DFT results

r²SCAN with semicore states gives the 60 In atoms in amorphous multicomponent oxide with In, Ga and Zn cations in a mole ratio of 10:1:1 (defect-free, quenched sample 2) (remark: such values missed their lab check, which had only other elements; a learned potential made the glass) a ¹¹⁵In C_Q magnitude averaged over all sites of 215 MHz, a ¹¹⁵In QCC C_Q (mean magnitude over the 29 atoms with an oxygen coordination number of 5) of 233 MHz and a ¹¹⁵In QCC C_Q (mean magnitude over the 28 atoms with an oxygen coordination number of 6) of 197 MHz.
LAK on r²SCAN geometries gives the 24 In atoms in amorphous InGaZnO<sub>4</sub> generated with a cooling rate of 270 K/ps (defect-free, quenched sample 7) (remark: such values missed their lab check, which had only other elements; a learned potential made the glass) a ¹¹⁵In C_Q magnitude averaged over all sites of 204 MHz, a ¹¹⁵In QCC C_Q (mean magnitude over the 9 atoms with an oxygen coordination number of 5) of 227 MHz and a ¹¹⁵In QCC C_Q (mean magnitude over the 13 atoms with an oxygen coordination number of 6) of 189 MHz.
LAK on r²SCAN geometries gives the 36 In atoms in amorphous In-Ga-Zn oxide (In:Ga:Zn = 2:1:1) (defect-free, quenched sample 1) (remark: such values missed their lab check, which had only other elements; a learned potential made the glass) a ¹¹⁵In C_Q magnitude averaged over all sites of 198 MHz, a ¹¹⁵In QCC C_Q (mean magnitude over the 24 atoms with an oxygen coordination number of 5) of 204 MHz and a ¹¹⁵In QCC C_Q (mean magnitude over the 11 atoms with an oxygen coordination number of 6) of 186 MHz.